Calculated properties

| Formula | Symmetry | Theory | Formation energy [eV/atom] |
|---|---|---|---|
| GaGe14Bi | F-43m | r²SCAN | 0.05 |